Computed values

Q: What does r2SCAN ΔSCF on r2SCAN+rVV10 geometries give for a surface Si atom (bonded to 4 Ni and Si, and to C of the adsorbate; level with the adsorbate-free surface's top heavy atom) beside intact adsorbed Ru(EtCp)2 on clean NiSi(010) surface (indexed in Pnma with b as the shortest axis) (coverage 0.44 per nm²) (remark: its lab check passed, but had no case like this; the thin slab distorts; the surface is metastable, as it has a lower form; partly dissociated, with a bond stretched by over 18%)?
A: The Si 2p3/2 core-level binding energy (CLBE, Fermi-level reference, aligned to one measured peak) is 99.43 eV, the silicon 2p3/2 core-electron binding energy shift (ΔCEBE) from the same level in the substrate is -0.14 eV, the initial-state contribution to the Si 2p3/2 core-level shift relative to the substrate peak is -0.10 eV and the screening component of the substrate-referenced silicon 2p3/2 binding-energy shift is -0.04 eV.

Task: estimate the r2SCAN ΔSCF on r2SCAN+rVV10 geometries result for a Si atom (in C4H13N2Si; bonded to H and 2 N, and to N of the surface) of the adsorbed product of the step N-SiH2(NEt2)* + NH2 → N-SiH(NH2)(NEt2)* + H (earlier: SiH2(NEt2)2 binds at N-H and loses NEt2 as HNEt2) on (0001) surface of β-Si3N4 with NH2 and NH coverages of 6.0 and 6.0 nm⁻² (coverage 0.67 per nm²) (remark: its lab check passed, but had no case like this; the product may have lower forms).
Answer: Si 2p3/2 binding energy (referenced to the vacuum level of the adsorbate-free surface, calibrated to one measured line) 105.11 eV, silicon 2p3/2 core-electron binding energy shift (ΔCEBE) from the same level in the substrate 0.44 eV, initial-state contribution to the Si 2p3/2 core-level shift relative to the substrate peak -0.05 eV and screening component of the substrate-referenced silicon 2p3/2 binding-energy shift 0.49 eV

Q: What does r2SCAN ΔSCF on r2SCAN+rVV10 geometries give for a surface Si atom (bonded to H and 3 Si; 1.4 Å below the adsorbate-free surface's top heavy atom) beside intact adsorbed MoOCl4 on Si(100)-(2×1), with one H on each dimer atom (coverage 0.85 per nm²) (remark: its lab check passed, but had no case like this; partly dissociated, with a bond stretched by over 18%; at best metastable, as a reacted form is lower; a bond of the surface opens)?
A: The Si 2p3/2 binding energy (referenced to the vacuum level of the adsorbate-free surface, calibrated to one measured line) is 104.00 eV, the silicon 2p3/2 core-electron binding energy shift (ΔCEBE) from the same level in the substrate is 0.15 eV, the initial-state contribution to the Si 2p3/2 core-level shift relative to the substrate peak is -0.03 eV and the screening component of the substrate-referenced silicon 2p3/2 binding-energy shift is 0.18 eV.

Q: What does r2SCAN ΔSCF on r2SCAN+rVV10 geometries give for a surface Si atom (bonded to 3 C, and to N of the adsorbate; level with the adsorbate-free surface's top heavy atom) beside intact adsorbed pyridine on bare 4H-SiC(11-20) (coverage 0.93 per nm²)?
A: The Si 2p3/2 binding energy (referenced to the vacuum level of the adsorbate-free surface, calibrated to one measured line) is 105.21 eV, the silicon 2p3/2 core-electron binding energy shift (ΔCEBE) from the same level in the substrate is -0.32 eV, the initial-state contribution to the Si 2p3/2 core-level shift relative to the substrate peak is -0.58 eV and the screening component of the substrate-referenced silicon 2p3/2 binding-energy shift is 0.26 eV.

Task: estimate the HSE06 ΔSCF on r2SCAN+rVV10 geometries result for a Si atom (in SiH3; bonded to 3 H, and to O of the surface) of the adsorbed product of the step O-H* + SiH3(NiPr2) → O-SiH3* + HNiPr2 on (OH + H)/Si0.5Ge0.5(100) (Si–OH and Ge–H on each dimer, alternate sides of the row) (coverage 0.82 per nm²) (remark: its lab check passed, but had no case like this; one random arrangement of the alloy; the product may have lower forms).
Answer: Si 2p3/2 binding energy (referenced to the vacuum level of the adsorbate-free surface, calibrated to one measured line) 106.00 eV and silicon 2p3/2 core-electron binding energy shift (ΔCEBE) from the same level in the substrate 2.26 eV

Q: What does r2SCAN ΔSCF on r2SCAN+rVV10 geometries give for a Si atom (bonded to 4 O) of intact adsorbed Si(OEt)4 on clean (100) surface of germanium with p(2×2) ordering of buckled dimers (coverage 0.78 per nm²) (remark: its lab check passed, but had no case like this)?
A: The Si 2p3/2 binding energy (referenced to the vacuum level of the adsorbate-free surface, calibrated to one measured line) is 107.83 eV.

Q: What does HSE06 ΔSCF on r2SCAN+rVV10 geometries give for a Si atom (bonded to 2 N and 2 C) of intact adsorbed SiMe2(NMe2)2 on bare InP(110) (coverage 0.68 per nm²) (remark: its lab check passed, but had no case like this)?
A: The Si 2p3/2 binding energy (referenced to the vacuum level of the adsorbate-free surface, calibrated to one measured line) is 106.27 eV.

Task: estimate the r2SCAN ΔSCF on r2SCAN+rVV10 geometries result for a Si atom (in SiH2; bonded to 2 H, and to 2 O of the surface) of the adsorbed product of the step SiH3* → SiH2* + H* (earlier: SiH3(NiPr2) dissociates at its bond to NiPr2) on pristine (10-10)-oriented slab of wurtzite-phase ZnO (coverage 0.75 per nm²) (remark: its lab check passed, but had no case like this; the product may have lower forms).
Answer: Si 2p3/2 binding energy (referenced to the vacuum level of the adsorbate-free surface, calibrated to one measured line) 106.52 eV

Q: What does r2SCAN ΔSCF on r2SCAN+rVV10 geometries give for a Si atom (bonded to 2 H and 2 I, and to N of the surface) of intact adsorbed SiH2I2 on bare AlN(10-10) surface (coverage 1.08 per nm²) (remark: its lab check passed, but had no case like this; at best metastable, as a reacted form is lower)?
A: The Si 2p3/2 binding energy (referenced to the vacuum level of the adsorbate-free surface, calibrated to one measured line) is 106.83 eV.

Q: What does PBEsol ΔSCF on r2SCAN+rVV10 geometries give for a Si atom (in Cl5Si2; bonded to 2 Cl and Si, and to O of the surface) of the adsorbed product of the step O-H* + Si2Cl6 → O-Si(SiCl3)Cl2* + HCl (SiCl3 = trichlorosilyl) on (111) surface of TiN with a full oxygen overlayer where the next nitrogen layer would lie and hydrogen on every third oxygen atom (coverage 1.08 per nm²) (remark: its lab check passed, but had no case like this; an idealized termination; the product may have lower forms)?
A: The Si 2p3/2 core-level binding energy (CLBE, Fermi-level reference, aligned to one measured peak) is 102.78 eV.